formula; system; functional; remark; result
OH-terminated α-cristobalite SiO2(101) with 4.9 OH nm⁻² as single silanols; "reaction O-AlMeCl* + N2O → O-AlCl(OMe)* + N2 (oxidant's insertion; following O-H* + AlMe2Cl → O-AlMeCl* + CH4; the grafted Al is bonded to one O and one OH of the surface), periodic cell with a 1.63 nm² cross section"; transition-state theory on r2SCAN+rVV10; not checked against measurements; "decadic logarithm of the rate of passage over the barrier (s⁻¹ per empty site) starting from gas at 1 Torr and 100 °C -16.5; decadic logarithm of the rate of passage over the barrier (s⁻¹ per empty site) starting from gas at 1 Torr and 200 °C -12.5; decadic logarithm of the rate of passage over the barrier (s⁻¹ per empty site) starting from gas at 1 Torr and 300 °C -9.8; decadic logarithm of the rate of passage over the barrier (s⁻¹ per empty site) starting from gas at 1 Torr and 400 °C -7.9; log10(k/s⁻¹) from the adsorbed state at 100 °C -10.1; log10(k/s⁻¹) from the adsorbed state at 200 °C -5.3"
cleavage of the Si–O bond by aqueous OH⁻ in the Si(OSiH3)(OH)2-OSiH3 cluster model of SiO2; +1 explicit H2O, [etchant] = 1 M, associative route; DLPNO-CCSD(T)/CBS//B3LYP-D4 plus ωB97M-V/SMD solvation; "this method missed its lab check; the change with temperature is unreliable; with so few waters the barrier may be far off"; log10 of the reaction rate per bond in 1/s from the Eyring equation at 80 °C with 1 M etchant 4.3